Calculated properties

H⁻ formation from gas-phase Ni(O)H⁻ by neutral loss of NiO
functional: ωB97M-V//ωB97X-D3(BJ)
remark: not checked against measurements
0 K dissociation energy: 4.08 eV

F⁻ formation from gas-phase WFCl5⁻ by neutral loss of WCl5
functional: ωB97M-V//ωB97X-D3(BJ)
remark: not checked against measurements; far from the other functionals
0 K dissociation energy: 4.67 eV

unimolecular dissociation pathway RuH2(PF3)3⁻ → PF3⁻ + RuH2(PF3)2 in vacuum
functional: ωB97M-V//ωB97X-D3(BJ)
remark: not checked against measurements
0 K dissociation energy: 4.31 eV

the gas-phase dissociation SiF4(thf)⁺ (in loosely held pieces) → SiF3(thf)⁺ + F, thf: tetrahydrofuran
functional: ωB97M-V//ωB97X-D3(BJ)
remark: not checked against measurements
0 K dissociation energy: 2.45 eV

the gas-phase dissociation GeH(OMe)3⁺ → Ge(OMe)3⁺ + H
functional: ωB97M-V//ωB97X-D3(BJ)
remark: not checked against measurements
0 K dissociation energy: 1.10 eV

AsCl2⁻ formation by gas-phase elimination of atomic Br from AsCl2Br⁻
functional: ωB97M-V//ωB97X-D3(BJ)
remark: not checked against measurements; a ground state's spin is unsure
0 K dissociation energy: 2.60 eV

gas-phase dissociation Hthd⁺ → (CH3)3CC(O)CHC(OH)C(CH2)(CH3)2 + H⁺, parent molecule: 2,2,6,6-tetramethyl-3,5-heptanedione (enol)
functional: ωB97M-V//ωB97X-D3(BJ)
remark: not checked against measurements
0 K dissociation energy: 9.48 eV

gas-phase dissociation Al(EtCp)⁺ → Al + EtCp⁺
functional: ωB97M-V//ωB97X-D3(BJ)
remark: not checked against measurements; a ground state's spin is unsure
0 K dissociation energy: 4.44 eV

gas-phase dissociation MoO2Me⁺ → Mo(O)Me + O⁺
functional: ωB97M-V//ωB97X-D3(BJ)
remark: not checked against measurements
0 K dissociation energy: 11.51 eV

the gas-phase dissociation Sn(SiH3)⁻ → Sn⁻ + SiH3
functional: ωB97M-V//ωB97X-D3(BJ)
remark: not checked against measurements
0 K dissociation energy: 2.56 eV

SnO⁻ formation by gas-phase elimination of atomic F from SnOF⁻
functional: ωB97M-V//ωB97X-D3(BJ)
remark: not checked against measurements
0 K dissociation energy: 5.44 eV

gas-phase dissociation MoCl4(OEt)⁻ → MoCl3(OEt)⁻ + Cl
functional: ωB97M-V//ωB97X-D3(BJ)
remark: not checked against measurements; far from the other functionals
0 K dissociation energy: 3.55 eV